Computed values

r2SCAN+rVV10 shifted to the HSE06 gap run on CuC2O2N2H10Cl2 (P-1) finished: real part of the refractive index at 589 nm with the electric field 44° off the a axis = 1.65, index of refraction at 589 nm for light polarized 28° from the c-axis = 1.72, real part of the refractive index at 589 nm with the electric field 46° off the a axis = 1.82
r2SCAN shifted to the HSE06 gap run on CdCsN3O6 (R3) finished: ordinary refractive index at 589 nm = 1.75, RI at 589 nm (along c) = 1.74
r2SCAN shifted to the HSE06 gap run on AgScSe2 (P212121) finished: refractive index along the a axis at 589 nm = 3.47, index of refraction for b-polarized light (589 nm) = 3.61, RI at 589 nm (along c) = 3.44
r2SCAN+rVV10 shifted to the HSE06 gap run on BrCeHI (P-3m1) finished: ordinary refractive index at 589 nm = 2.03, RI at 589 nm (along c) = 1.99
r2SCAN+U shifted to the HSE06 gap run on MgO8Sc2V2 (C2) finished: index of refraction for b-polarized light (589 nm) = 1.97, index of refraction at 589 nm for light polarized 58° from the c-axis = 2.06, real part of the refractive index at 589 nm with the electric field 19° off the a axis = 2.09
r2SCAN+U shifted to the HSE06 gap run on Al3CrO6 (Pc) finished: refractive index along the a axis at 589 nm = 1.85, index of refraction for b-polarized light (589 nm) = 1.85, refractive index along c* at a wavelength of 589 nm = 1.87
r2SCAN shifted to the HSE06 gap run on baghdadite (Ca3O9Si2Zr) finished: index of refraction for b-polarized light (589 nm) = 1.74, index of refraction at 589 nm for light polarized 23° from the c-axis = 1.75, real part of the refractive index at 589 nm with the electric field 22° off the a axis = 1.77 [measured: refractive index 1.658 (baghdadite, single crystal, at 589 nm, middle principal value, natural, about 11% Ti on Zr site)]
r2SCAN+U+rVV10 shifted to the HSE06 gap run on KAgCoCl5 (C2/c) finished: index of refraction at 589 nm for light polarized 13° from the c-axis = 1.32, real part of the refractive index at 589 nm with the electric field 34° off the a axis = 1.96, index of refraction for b-polarized light (589 nm) = 2.02
r2SCAN+rVV10 shifted to the HSE06 gap run on C8H10N2 (P21/c) finished: index of refraction at 589 nm for light polarized 17° from the c-axis = 1.57, index of refraction for b-polarized light (589 nm) = 1.58, real part of the refractive index at 589 nm with the electric field 43° off the a axis = 1.82
r2SCAN shifted to the HSE06 gap run on Ag2F6Ru (P42/mnm) finished: ordinary refractive index at 589 nm = 1.86, RI at 589 nm (along c) = 1.81
r2SCAN shifted to the HSE06 gap run on NNp2OS (P3m1) finished: ordinary refractive index at 589 nm = 3.08, RI at 589 nm (along c) = 2.36
r2SCAN+U shifted to the HSE06 gap run on CoFeLi2O4 (C2/c) finished: index of refraction at 589 nm for light polarized 58° from the c-axis = 2.27, index of refraction for b-polarized light (589 nm) = 2.29, real part of the refractive index at 589 nm with the electric field 14° off the a axis = 2.58
r2SCAN+U shifted to the HSE06 gap run on FeMo2O8Tl (Pnma) finished: refractive index along the a axis at 589 nm = 2.17, index of refraction for b-polarized light (589 nm) = 2.16, RI at 589 nm (along c) = 2.18
r2SCAN+rVV10 shifted to the HSE06 gap run on Cs2Se3Ti (C2/m) finished: index of refraction for b-polarized light (589 nm) = 2.15, real part of the refractive index at 589 nm with the electric field 8° off the a axis = 2.35, refractive index at 589 nm nearly normal to the ab plane = 2.42
r2SCAN shifted to the HSE06 gap run on BaLiO3Y (Cmcm) finished: refractive index along the a axis at 589 nm = 1.95, index of refraction for b-polarized light (589 nm) = 1.92, RI at 589 nm (along c) = 1.90
r2SCAN+U shifted to the HSE06 gap run on K2Ni3F8 (C2/m) finished: refractive index along a* (λ = 589 nm) = 1.45, RI at 589 nm (along c) = 1.46, index of refraction for b-polarized light (589 nm) = 1.46
r2SCAN shifted to the HSE06 gap run on SrAl2O4 (P63) finished: ordinary refractive index at 589 nm = 1.65, RI at 589 nm (along c) = 1.64 [measured: SrAl2O4 (P21): refractive index 1.663 (at 589 nm, greatest principal value), refractive index 1.649 (at 589 nm, least principal value)]
r2SCAN shifted to the HSE06 gap run on SrCaCuO2Cl2 (I4mm) finished: ordinary refractive index at 589 nm = 2.14, RI at 589 nm (along c) = 1.81
r2SCAN shifted to the HSE06 gap run on NaAgCl2 (R-3m) finished: ordinary refractive index at 589 nm = 1.82, RI at 589 nm (along c) = 1.81
r2SCAN+rVV10 shifted to the HSE06 gap run on Ca2Cl6GaNa (R3) finished: ordinary refractive index at 589 nm = 1.79, RI at 589 nm (along c) = 1.77
r2SCAN+U shifted to the HSE06 gap run on FeV2O4 (C2/c) finished: real part of the refractive index at 589 nm with the electric field 30° off the a axis = 2.44, index of refraction at 589 nm for light polarized 15° from the c-axis = 2.44, index of refraction for b-polarized light (589 nm) = 2.61
r2SCAN+rVV10 shifted to the HSE06 gap run on Au2CeRb2Se4 (C2/m) finished: refractive index at 589 nm nearly normal to the ab plane = 2.75, index of refraction for b-polarized light (589 nm) = 3.19, real part of the refractive index at 589 nm with the electric field 3° off the a axis = 3.45
r2SCAN+rVV10 shifted to the HSE06 gap run on C9H8ClCoN3O3 (Cc) finished: index of refraction at 589 nm for light polarized 10° from the c-axis = 1.55, real part of the refractive index at 589 nm with the electric field 18° off the a axis = 1.83, index of refraction for b-polarized light (589 nm) = 1.92
r2SCAN+U shifted to the HSE06 gap run on MnO7P2Zn (P21/c) finished: refractive index at 589 nm nearly normal to the ab plane = 1.68, real part of the refractive index at 589 nm with the electric field 7° off the a axis = 1.70, index of refraction for b-polarized light (589 nm) = 1.71
r2SCAN+rVV10 shifted to the HSE06 gap run on AlBi2BrS4 (C2/m) finished: RI at 589 nm (along c) = 3.00, index of refraction for b-polarized light (589 nm) = 3.25, refractive index along a* (λ = 589 nm) = 3.26
r2SCAN+U shifted to the HSE06 gap run on NaO7V3 (C2) finished: refractive index nearly perpendicular to (100) at a wavelength of 589 nm = 2.37, index of refraction for b-polarized light (589 nm) = 2.41, index of refraction at 589 nm for light polarized 7° from the c-axis = 2.42
r2SCAN+rVV10 shifted to the HSE06 gap run on ordered Rb0.5Li0.5NH2 (Pnma) finished: refractive index along the a axis at 589 nm = 1.67, index of refraction for b-polarized light (589 nm) = 1.67, RI at 589 nm (along c) = 1.69
r2SCAN shifted to the HSE06 gap run on GeO3Sr (P21/c) finished: refractive index at 589 nm nearly normal to the ab plane = 1.69, index of refraction for b-polarized light (589 nm) = 1.72, real part of the refractive index at 589 nm with the electric field 3° off the a axis = 1.74
r2SCAN shifted to the HSE06 gap run on AgInO8Se2 (C2/m) finished: index of refraction for b-polarized light (589 nm) = 1.81, real part of the refractive index at 589 nm with the electric field 36° off the a axis = 1.81, index of refraction at 589 nm for light polarized 36° from the c-axis = 1.88
r2SCAN+rVV10 shifted to the HSE06 gap run on SeOF (P1) finished: index of refraction at 589 nm for light polarized 16° from the c-axis = 1.97, RI at 589 nm (vibration direction 37° from b) = 2.22, real part of the refractive index at 589 nm with the electric field 36° off the a axis = 2.37
r2SCAN shifted to the HSE06 gap run on B2Cs4O5 (Cm) finished: real part of the refractive index at 589 nm with the electric field 13° off the a axis = 1.66, index of refraction at 589 nm for light polarized 27° from the c-axis = 1.67, index of refraction for b-polarized light (589 nm) = 1.69
r2SCAN+rVV10 shifted to the HSE06 gap run on C23H16S (P-1) finished: RI at 589 nm (vibration direction 27° from b) = 1.66, refractive index at 589 nm nearly normal to the ab plane = 2.17, real part of the refractive index at 589 nm with the electric field 30° off the a axis = 2.36